Crystal  Space group  Case  Method  Remark  Result
amorphous gallium-zinc oxide (2:1 Ga:Zn)  -  Zn atom (bonded to 4 O and 1 H; to 5 O without the defect; 1.82 Å from the defect) at an O vacancy holding two H (charge 0; as two H on metals; the missing O was bonded to 2 Ga and 1 Zn; nearest metals Ga at 1.7 Å, Ga at 1.9 Å, Zn at 2.0 Å, Zn at 3.0 Å and Ga at 3.1 Å)  HSE06 on r2SCAN geometries  such values missed their lab check; a learned potential made the glass  ⁶⁷Zn quadrupole coupling constant (C_Q) 27.0 MHz
first intermediate in the aqueous cleavage of the Si-Ge bond of SiH2-Ge on an edge of a ten-atom cage cut from silicon and capped with H, as on a (100) face, with Si elsewhere (a cluster model of SiGe) by HF2⁻  -  3 further explicit waters, etchant at 1 mol/L, associative path; at this point: adduct  ωB97M-V/SMD//B3LYP-D4  -  Wiberg bond order (WBO) of the silicon–germanium bond to the leaving group 0.73; intrinsic atomic orbital (IAO) charge on the Si center 0.58 e; IAO charge on the leaving Ge -0.23 e; bond order (Wiberg) of the new Si–F linkage 0.29
the gas-phase protolysis GeCl4 + H2O2 → GeCl3OOH + HCl  -  -  transition-state theory with Eckart tunneling on r2SCAN-D4//ωB97X-D3(BJ)  the same calculation in ωB97M-V missed its lab check on rates  decadic logarithm of the reaction rate constant in cm³ per molecule per second at 100 °C in the high-pressure limit -24.3; decadic logarithm of the reaction rate constant in cm³ per molecule per second at 200 °C in the high-pressure limit -22.0; decadic logarithm of the reaction rate constant in cm³ per molecule per second at 300 °C in the high-pressure limit -20.5; decadic logarithm of the reaction rate constant in cm³ per molecule per second at 400 °C in the high-pressure limit -19.4
CH3NH2 on the Al/Cu-terminated (101) facet of the θ phase of CuAl2  -  -  rev-vdW-DF2  this method missed its lab check on binding energies  harmonic Gibbs free energy of adsorption at 10 Pa and 200 °C 0.17 eV; harmonic Gibbs free energy of adsorption at 10 Pa and 300 °C 0.41 eV; harmonic Gibbs free energy of adsorption at 10 Pa and 400 °C 0.64 eV
ferroelectric lithium tantalate  -  Pt incorporated on the Ta sublattice  r2SCAN  the spin is unsure  unpaired-spin count for q = -3 0.0; μ_Pt in the PAW sphere at defect charge state q = +3 0.57 Bohr magnetons; μ_Pt in the PAW sphere at defect charge state q = +2 0.81 Bohr magnetons; μ_Pt in the PAW sphere at defect charge state q = +1 0.63 Bohr magnetons; μ_Pt in the PAW sphere at defect charge state q = 0 0.37 Bohr magnetons; μ_Pt in the PAW sphere at defect charge state q = -2 0.59 Bohr magnetons
charge-compensated Eu-doped tetragonal Hf0.5Zr0.5O2 (P42/nmc) with Eu on 12.5% of cation sites and vacancies on 3.12% of O sites  -  cell and ions relaxed to zero stress, single Hf14Zr14Eu4O62 SQS cell  PBEsol  the same calculation in r2SCAN+rVV10 missed its lab check; the tetragonal cell is distorted, and is tetragonal only on average; nearer to cubic than to tetragonal  energy difference from the polar Pca2_1 phase, E − E(Pca2_1) -24.8 meV per formula unit
4H-SiC(0001) slab whose top-layer Si atoms are each capped with a single H  -  etch step (*C)3Si• + C2F6(g) → (*C)3SiF + CF3(CF2)(g) (the dangling bond taking F from C2F6), lateral cell size: 0.98 nm²  transition-state theory on HSE06-D3(BJ)//r2SCAN+rVV10  this method missed its lab check on barriers; on the hexagonally stacked one of this polytype's two terraces; semilocal DFT tends to lower or remove radicals' barriers  log10 of the reaction rate per free site in s⁻¹ from the gas phase at 1 Torr and 25 °C -14.3; log10 of the reaction rate per free site in s⁻¹ from the gas phase at 1 Torr and 250 °C -7.3; log10 of the reaction rate per free site in s⁻¹ from the gas phase at 1 Torr and 600 °C -3.3; log10 of the rate constant in s⁻¹ for reaction from the adsorbed state at 25 °C -5.9; log10 of the rate constant in s⁻¹ for reaction from the adsorbed state at 250 °C 2.1
Ge (germanium)  Fd-3m  substitutional B on the Ge site at the 90° Shockley partial dislocation, Burgers vector 1/6⟨112⟩, line along ⟨110⟩, glide plane (111), core structure: glide set, with the single-period reconstruction, one defect per 16.1 Å of line  HSE06 on r2SCAN geometries  the same calculation in r2SCAN missed its lab check in Si; an electronic state is unsure  segregation energy to the dislocation for charge state -1, sign chosen so that positive means attraction 0.41 eV
Al(N(CH3)2)3 adsorbed on Al/Sc-terminated Al3Sc(111) precovered with 15.3 Al per nm²  -  periodic surface cell of 2.03 square nanometres  optB88-vdW//rev-vdW-DF2  the same calculation in rev-vdW-DF2 missed its lab check on clean surfaces; the surface itself rearranges  adsorbate binding energy (negative = attractive) -2.81 eV; change in adsorption energy relative to the clean surface (positive = weaker binding) -0.68 eV
amorphous In-Ga oxide (In:Ga = 1:5)  -  Ga atom (with a share of the trapped electrons; neighbours O at 1.85, 1.86 and 1.90 Å; nearest metal In at 2.60 Å; 3.16 Å from the defect) at interstitial H (charge -1; as a hydroxyl; nearest metals Ga at 2.6 Å, In at 2.7 Å, Ga at 2.8 Å, Ga at 2.9 Å and Ga at 3.2 Å)  LAK on r2SCAN geometries  such values missed their lab check; a learned potential made the glass; metals trap two of the electrons, and in HSE06 such forms are almost never as stable as charge +1; includes a lasting rearrangement of the glass  C_Q(⁷¹Ga) -18.0 MHz; EFG tensor asymmetry 0.81
GaMe3 adsorbed on chlorinated α-Al2O3(0001), with 5.1 terminal Cl and 5.1 bridging OH per nm²  -  undissociated, 0.73 molecules/nm²  r2SCAN+rVV10  -  slab deformation energy 0.33 eV; E_def(adsorbate) 0.09 eV; interaction energy (E_int) of the distorted fragments, adsorbate and surface -0.88 eV; nonlocal dispersion component of E_ads -0.37 eV
SiHCl3/PtSi(011) (b < a < c setting, Si-terminated) with 17.7 Pt/nm² preadsorbed  -  periodic surface cell of 1.58 square nanometres  optB88-vdW//rev-vdW-DF2  the same calculation in rev-vdW-DF2 missed its lab check on clean surfaces; an adsorbed state may be short-lived; it may split as it lands; it binds differently on the clean surface  change in adsorption energy relative to the clean surface (positive = weaker binding) -0.24 eV
CHCCH* → CHC* + CH* on the (111) face of NiSi, Ni/Si-terminated, with 13.0 O nm⁻² preadsorbed  -  periodic surface cell of 1.16 square nanometres  r2SCAN+rVV10//rev-vdW-DF2  the same calculation in rev-vdW-DF2 missed its lab check on clean surfaces' barriers; the surface itself rearranges; the layer rearranges into a lower form than its reference; the layer has a lower arrangement that the search missed; the barrier may be too high, as the path starts above the reactants' lowest state; counts from the reactant's rearranged layer; the top may be too high, as its layer is in a higher form than the reactant's; may include a further rebuilding of the surface  reaction barrier measured from the adsorbed reactant 2.47 eV
Zn at the bcc Mo Σ11 (113)[1-10] symmetric tilt boundary  -  lowest-energy site, one solute atom per 0.99 nm²  r2SCAN  -  closest Zn-Mo separation at the solute atom 2.54 Å; net Bader charge of the Zn solute -0.44 e; Voronoi volume V_V of solute Zn 14.6 Å³
m-zirconium dioxide  -  Gd incorporated on the Zr sublattice, Δμ_i = 0 for all elements, relative to the elemental phases  HSE06  a hybrid suits this metal reservoir poorly; the guest's 4f shell is frozen; not checked against measurements  formation energy E_f of the defect with charge +1 for a Fermi level at the top of the valence band 2.18 eV
α-cristobalite SiO2(101) with 2.4 trimethylsilyl-capped oxygen atoms and 2.4 OH groups per nm²  -  band of the umbrella of CH3 bonded to Si (2 modes per cell) at the reacting site before the step O-H* + SiMe3(NMe2) → O-SiMe3* + HNMe2, slab model with a cell area of 1.6 nm²  PBEsol  not checked against measurements; one of several forms of this termination  per-cell infrared absorption intensity for light polarized normal to the surface 2.2 km/mol